Computed values

[ωB97M-V/SMD//B3LYP-D4 with no outer waters] aqueous conversion of [Fe(C2H3O2)3(H2O)3] (octahedral, sextet, ligand bound by 3 carboxyl O) to [Fe(C2H3O2)3(H2O)2] (pentagonal bipyramidal, sextet, ligand bound by 5 carboxyl O), balanced by liquid water; ligand, in any protonation state: acetate (remark: not checked against measurements): ΔG⦵ at 25 °C = 9.1 kJ/mol
[PBE0-D3(BJ)/SMD//B3LYP-D4 with no outer waters] aqueous conversion of [Hg(CH2N5)(OH)(H2O)] (T-shaped, singlet, ligand bound by 1 ring N) to [Hg(CH2N5)(OH)] (linear, singlet, ligand bound by 1 ring N), balanced by liquid water; ligand, in any protonation state: 5-aminotetrazolate (remark: not checked against measurements): ΔG⦵ at 25 °C = -5.6 kJ/mol
[LC-ωPBE-D3(BJ)/SMD//B3LYP-D4 with no outer waters] the aqueous conversion of [Sb(C10H13N2O8)] (roughly square pyramidal, singlet, ligand bound by 2 amine N and 3 carboxyl O, protonated at carboxyl O) to [Sb(C10H13N2O8)(H2O)] (pentagonal pyramidal, singlet, ligand bound by 2 amine N and 3 carboxyl O, protonated at carboxyl O), balanced by liquid water; ligand, in any protonation state: ethylenediaminetetraacetate (remark: not checked against measurements): ΔG⦵ at 25 °C = 30.9 kJ/mol
[PBE0-D3(BJ)/SMD//B3LYP-D4 with no outer waters] aqueous conversion of [Cu(C2H3O2)3(H2O)2]⁻ (square pyramidal, doublet, ligand bound by 3 carboxyl O) to [Cu(C2H3O2)3]⁻ (square planar, doublet, ligand bound by 4 carboxyl O), balanced by liquid water; ligand, in any protonation state: acetate (remark: not checked against measurements): ΔG⦵ at 25 °C = -0.7 kJ/mol
[PBE0-D3(BJ)/SMD//B3LYP-D4 with no outer waters] aqueous conversion of [Ce(C6H8N3O2)(H2O)7]²⁺ (tricapped trigonal prismatic, doublet, ligand bound by 1 amine N and 1 carboxyl O, protonated at ring N) to [Ce(C6H8N3O2)(H2O)5]²⁺ (square antiprismatic, doublet, ligand bound by 1 amine N, 1 carboxyl O and 1 ring N, protonated at ring N), balanced by liquid water; ligand, in any protonation state: L-histidinate (remark: not checked against measurements): ΔG⦵ at 25 °C = -13.0 kJ/mol
[ωB97M-V/SMD//B3LYP-D4 with no outer waters] aqueous conversion of [GeF(OH)(H2O)2] (seesaw, singlet) to [GeF(OH)(H2O)] (trigonal pyramidal, singlet), stoichiometry completed with H₂O(l) (remark: not checked against measurements): ΔG⦵ at 25 °C = -15.5 kJ/mol
[PBE0-D3(BJ)/SMD//B3LYP-D4 with no outer waters] aqueous conversion of [Zn(C10H8N2)(H2O)4]²⁺ (octahedral, singlet, ligand bound by 2 ring N) to [Zn(C10H8N2)(H2O)3]²⁺ (trigonal bipyramidal, singlet, ligand bound by 2 ring N), balanced by liquid water; ligand, in any protonation state: 2,2′-bipyridine (remark: not checked against measurements): ΔG⦵ at 25 °C = 3.5 kJ/mol
[ωB97M-V/SMD//B3LYP-D4 with no outer waters] aqueous conversion of [WO(C6H4O2)(OH)(H2O)2] (distorted octahedral, doublet, ligand bound by 2 phenolic O) to [WO(C6H4O2)(OH)(H2O)] (trigonal bipyramidal, doublet, ligand bound by 2 phenolic O), balanced by liquid water; ligand, in any protonation state: catecholate (remark: not checked against measurements): ΔG⦵ at 25 °C = 1.5 kJ/mol
[LC-ωPBE-D3(BJ)/SMD//B3LYP-D4 with no outer waters] aqueous conversion of [Ga(C7H4O3)(H2O)4]⁺ (octahedral, singlet, ligand bound by 1 carboxyl O and 1 phenolic O) to [Ga(C7H5O3)(OH)(H2O)4]⁺ (octahedral, singlet, ligand bound by 1 carboxyl O, protonated at phenolic O), balanced by liquid water; ligand, in any protonation state: salicylate (remark: not checked against measurements): ΔG⦵ at 25 °C = 25.7 kJ/mol
[LC-ωPBE-D3(BJ)/SMD//B3LYP-D4 with no outer waters] the aqueous conversion of [Zr(C2H5O2)(OH)(H2O)5]²⁺ (distorted capped octahedral, singlet, ligand bound by 1 alcohol O, protonated at alcohol O) to [Zr(C2H5O2)(OH)(H2O)6]²⁺ (dodecahedral, singlet, ligand bound by 1 alcohol O, protonated at alcohol O), balanced by liquid water; ligand, in any protonation state: ethylene glycol (remark: not checked against measurements): ΔG⦵ at 25 °C = 13.6 kJ/mol
[PBE0-D3(BJ)/SMD//B3LYP-D4 with no outer waters] the aqueous conversion of [In(C3H4N2)2(OH)(H2O)3]²⁺ (octahedral, singlet, ligand bound by 2 ring N, protonated at ring N ×2) to [In(C3H4N2)2(OH)(H2O)2]²⁺ (trigonal bipyramidal, singlet, ligand bound by 2 ring N, protonated at ring N ×2), balanced by liquid water; ligand, in any protonation state: pyrazole (remark: not checked against measurements): ΔG⦵ at 25 °C = 17.2 kJ/mol
[PBE0-D3(BJ)/SMD//B3LYP-D4 with no outer waters] the aqueous conversion of [Fe(C2H8N2)2(H2O)2]²⁺ (octahedral, quintet, ligand bound by 4 amine N) to [Fe(C2H8N2)2(H2O)]²⁺ (trigonal bipyramidal, quintet, ligand bound by 4 amine N), balanced by liquid water; ligand, in any protonation state: ethylenediamine (remark: not checked against measurements): ΔG⦵ at 25 °C = 7.8 kJ/mol
[LC-ωPBE-D3(BJ)/SMD//B3LYP-D4 with no outer waters] aqueous conversion of [Co(C3H4N2)3(H2O)3]²⁺ (octahedral, quartet, ligand bound by 3 ring N, protonated at ring N ×3) to [Co(C3H4N2)3(H2O)3]²⁺ (octahedral, doublet, ligand bound by 3 ring N, protonated at ring N ×3), ligand, in any protonation state: imidazole (remark: not checked against measurements): ΔG⦵ at 25 °C = 17.7 kJ/mol
[PBE0-D3(BJ)/SMD//B3LYP-D4 with no outer waters] aqueous conversion of [Hf(C8H4O4)(OH)2(H2O)3] (distorted pentagonal bipyramidal, singlet, ligand bound by 2 carboxyl O) to [Hf(C8H4O4)(OH)2(H2O)2] (octahedral, singlet, ligand bound by 2 carboxyl O), balanced by liquid water; ligand, in any protonation state: phthalate (remark: not checked against measurements): ΔG⦵ at 25 °C = -16.4 kJ/mol
[ωB97M-V/SMD//B3LYP-D4 with 12 explicit outer waters and a learned potential's vibrations] aqueous conversion of [Y(C4H5O6)(H2O)6]²⁺ (square antiprismatic, singlet, ligand bound by 1 alcohol OH and 1 carboxyl O, protonated at alcohol O, carboxyl O and coordinated alcohol O) to [Y(C4H5O6)(H2O)7]²⁺ (square antiprismatic, singlet, ligand bound by 1 carboxyl O, protonated at alcohol O ×2 and carboxyl O), balanced by liquid water; ligand, in any protonation state: L-tartrate (remark: not checked against measurements; unsure by about 10 kJ/mol): ΔG⦵ at 25 °C = 12.0 kJ/mol
[r2SCAN-D4/SMD//B3LYP-D4 with no outer waters] aqueous conversion of [Ce(C6H12NO4)(H2O)4]²⁺ (distorted dodecahedral, doublet, ligand bound by 2 alcohol OH, 1 amine N and 1 carboxyl O, protonated at coordinated alcohol O ×2) to [Ce(C6H12NO4)(H2O)5]²⁺ (capped square antiprismatic, doublet, ligand bound by 2 alcohol OH, 1 amine N and 1 carboxyl O, protonated at coordinated alcohol O ×2), balanced by liquid water; ligand, in any protonation state: bicinate (remark: not checked against measurements; Ce's f orbital was held fixed, which can move it by several kJ/mol): ΔG⦵ at 25 °C = 1.5 kJ/mol
[r2SCAN-D4/SMD//B3LYP-D4 with no outer waters] aqueous conversion of [Ce(H3SiO4)(OH)(H2O)6]²⁺ (square antiprismatic, singlet, ligand bound by 1 O, protonated at O ×3) to [Ce(H3SiO4)(OH)(H2O)5]²⁺ (capped trigonal prismatic, singlet, ligand bound by 1 O, protonated at O ×3), balanced by liquid water; ligand, in any protonation state: silicate (remark: not checked against measurements): ΔG⦵ at 25 °C = 7.2 kJ/mol
[LC-ωPBE-D3(BJ)/SMD//B3LYP-D4 with no outer waters] aqueous conversion of [Pb(C3H2O4)(OH)(H2O)2]⁻ (distorted seesaw, singlet, ligand bound by 1 carboxyl O) to [Pb(C3H2O4)(OH)]⁻ (trigonal pyramidal, singlet, ligand bound by 2 carboxyl O), balanced by liquid water; ligand, in any protonation state: malonate (remark: not checked against measurements): ΔG⦵ at 25 °C = -36.4 kJ/mol
[r2SCAN-D4/SMD//B3LYP-D4 with no outer waters] the aqueous conversion of [Pt(C6H5N3)(OH)4(H2O)] (octahedral, singlet, ligand bound by 1 ring N, protonated at ring N) to [Pt(C6H4N3)(OH)3(H2O)2] (octahedral, singlet, ligand bound by 1 ring N), balanced by liquid water; ligand, in any protonation state: benzotriazole (remark: not checked against measurements): ΔG⦵ at 25 °C = 5.9 kJ/mol
[ωB97M-V/SMD//B3LYP-D4 with 12 explicit outer waters and a learned potential's vibrations] aqueous conversion of [Cr(C2H7NO)(C2H8NO)(OH)(H2O)2]³⁺ (octahedral, quartet, ligand bound by 2 alcohol OH and 1 amine N, protonated at amine N and coordinated alcohol O ×2) to [Cr(C2H7NO)(C2H8NO)(OH)(H2O)3]³⁺ (octahedral, quartet, ligand bound by 1 alcohol OH and 1 amine N, protonated at alcohol O, amine N and coordinated alcohol O), balanced by liquid water; ligand, in any protonation state: ethanolamine (remark: not checked against measurements; unsure by about 10 kJ/mol): ΔG⦵ at 25 °C = 26.0 kJ/mol
[LC-ωPBE-D3(BJ)/SMD//B3LYP-D4 with no outer waters] aqueous conversion of [WO3(C2H4NO2)(C2H5NO2)]⁻ (distorted octahedral, singlet, ligand bound by 1 amine N and 2 carboxyl O, protonated at amine N) to [WO2(C2H4NO2)(C2H5NO2)(OH)2]⁻ (octahedral, singlet, ligand bound by 1 amine N and 1 carboxyl O, protonated at amine N), balanced by liquid water; ligand, in any protonation state: glycinate (remark: not checked against measurements): ΔG⦵ at 25 °C = 20.2 kJ/mol
[ωB97M-V/SMD//B3LYP-D4 with no outer waters] the aqueous conversion of [As(C4H3O6)(OH)]⁻ (trigonal pyramidal, singlet, ligand bound by 1 alcohol O and 1 carboxyl O, protonated at alcohol O) to [As(C4H3O6)(OH)(H2O)]⁻ (seesaw, singlet, ligand bound by 1 alcohol O and 1 carboxyl O, protonated at alcohol O), balanced by liquid water; ligand, in any protonation state: L-tartrate (remark: not checked against measurements): ΔG⦵ at 25 °C = 14.9 kJ/mol
[LC-ωPBE-D3(BJ)/SMD//B3LYP-D4 with no outer waters] the aqueous conversion of [Ce(O2)(H2O)7]²⁺ (distorted tricapped trigonal prismatic, singlet, ligand bound by 2 O) to [Ce(O2)(H2O)6]²⁺ (dodecahedral, singlet, ligand bound by 2 O), balanced by liquid water; ligand, in any protonation state: peroxide (remark: not checked against measurements): ΔG⦵ at 25 °C = -11.2 kJ/mol
[r2SCAN-D4/SMD//B3LYP-D4 with no outer waters] aqueous conversion of [La(SO4)2(H2O)7]⁻ (capped square antiprismatic, singlet, ligand bound by 2 sulfuryl O) to [La(SO4)2(H2O)5]⁻ (capped trigonal prismatic, singlet, ligand bound by 2 sulfuryl O), balanced by liquid water; ligand, in any protonation state: sulfate (remark: not checked against measurements): ΔG⦵ at 25 °C = 0.2 kJ/mol